First-principles data

We ran r2SCAN shifted to the HSE06 gap on titanyl fluoride (TiOF₂) (P4/mmm) and found that its n∞ is 1.89, its high-frequency dielectric constant is 3.59, its n(589 nm) is 1.98, its long-wavelength refractive-index anisotropy is 0.744, its birefringence at a wavelength of 589 nm is 0.878 and its energy at which direct absorption first reaches 1 per micrometre is 4.02 eV. We ran r2SCAN + spin-orbit coupling on CuSiAsS (R3m) and found that its valence-band spin splitting Δv is 3 meV, its valence-band spin-splitting constant is 0.17 eV Å, its spin-orbit-induced spin splitting in the conduction band is 1 meV and its spin-splitting coefficient α for conduction electrons is 0.19 eV Å.